DFT results

At the transition-state theory on rev-vdW-DF2//r2SCAN+rVV10 level, (benzene)(1,3-cyclohexadiene)ruthenium adsorbed on a full inhibitor layer of bis(dimethylamino)dimethylsilane (bound by SiMe2(NMe2)2 + H* → SiC4H12N* + C2H7N; 2.1 per nm²) on amorphous SiO2 with 4.1 OH per nm² (1.45 nm² cell, gas at 10 Pa) (remark: not checked against measurements; one patch of a glass that a learned potential made; the slab has a lower form; with estimated vibrations) shows a log10 of the equilibrium fractional coverage by the intact molecule, ignoring reactions (250 °C) of -8.2.
At the transition-state theory on rev-vdW-DF2//r2SCAN+rVV10 level, (cyclopentadienyl)tris(dimethylamido)hafnium adsorbed on a full inhibitor layer of hexafluoroacetylacetone (enol) (bound by Hhfac → C5HO2F6* + ½ H2; 2.0 per nm²), less one molecule per cell, on clean W(110) surface (A = 1.48 nm², P = 10 Pa) (remark: not checked against measurements; with estimated vibrations) shows a log10 of the equilibrium fractional coverage by the intact molecule, ignoring reactions (250 °C) of 0.0.
At the transition-state theory on rev-vdW-DF2//r2SCAN+rVV10 level, trimethylaluminium adsorbed on a full inhibitor layer of acetic acid (bound by AcOH → C2H3O2* + ½ H2; 7.6 per nm²) on clean Ru(0001) surface (A = 1.57 nm², P = 10 Pa) (remark: not checked against measurements; the inhibitors move aside, over an unknown barrier; with estimated vibrations) shows a log10 of the equilibrium fractional coverage by the intact molecule, ignoring reactions (250 °C) of -7.8.